Simulation summary

HSE06 on r2SCAN geometries predicts that a Ga atom (bonded to 4 O; to 5 O without the defect; 3.25 Å from the defect) at interstitial H (charge -1; as a hydroxyl; nearest metals Ga at 2.5 Å, In at 2.8 Å, Zn at 3.1 Å, Ga at 3.2 Å and Zn at 5.4 Å) in InGaZnO4 (amorphous, low density, 5.24 g/cm³) (remark: such values missed their lab check; a learned potential made the glass; it may ionize in a larger cell; metals trap two of the electrons, and in HSE06 such forms are almost never as stable as charge +1; includes a lasting rearrangement of the glass; the sign means little, as η is near 1) has a gallium-71 quadrupolar coupling C_Q of 22.6 MHz.